DFT results

Within r²SCAN ΔSCF on r²SCAN+rVV10 geometries, a surface Mo atom (bonded to O and 10 Mo, and to O of the adsorbate; 1.1 Å below the adsorbate-free surface's top heavy atom) beside reacted 2,2,6,6-tetramethyl-3,5-heptanedione (enol) (split into C11H19O2 (on Mo) and H (on O)) on (110) surface of molybdenum with a 2×1 superstructure of oxygen in threefold hollows at half-monolayer coverage (coverage 0.55 × 10¹⁴ cm⁻²) (remark: its lab check passed, but had no case like this; other products may be lower) is found to have a Mo 3d5/2 binding energy (referenced to the Fermi level, calibrated to one measured line) of 228.12 eV, an EB(Mo 3d5/2) − EB(substrate Mo 3d5/2) of 0.23 eV, an initial-state Mo 3d5/2 chemical shift referenced to the substrate signal of 0.39 eV and a core-hole screening contribution to the Mo 3d5/2 BE shift relative to the substrate signal of -0.16 eV.